crystal, functional, remark, result
Pb₂O₃ (100) [P2₁/c] deposited on BaSrTi₂O₆ (100) [I4mm] [perovskite (110)], r2SCAN+rVV10, -, work per unit area to separate the interface into two free surfaces 0.89 J/m^2; minimum atom–atom distance between film and substrate 2.48 Å; interface dipole Δ 0.25 eV
VIr₃ (110) [Pm-3m] deposited on MgSiN₂ (010) [Pna2₁], r2SCAN+rVV10, this method failed a lab check: work of separation, work per unit area to separate the interface into two free surfaces 2.52 J/m^2